Calculated properties

N at the Σ3 (112)[1-10] symmetric tilt grain boundary of bcc Mo, one segregated atom for every 0.73 nm² of boundary
functional: DFT-PBEsol
remark: the same calculation in r2SCAN missed its lab check
E_seg,min (from a bulk Mo interstitial site, negative if bound): -1.44 eV